Computed values

| Compound | Space group | System | Method | Result |
|---|---|---|---|---|
| GeNi₂Zn | #225 | - | PBEsol | enthalpy of formation -0.29 eV per atom |
| rocksalt indium nitride | #225 | +0.8% uniaxial strain along [001] | MACE-MPA-0 (machine-learned potential) | strain energy per atom 0.505 meV/atom; uniaxial tensile stress (negative in compression) 1.542 GPa |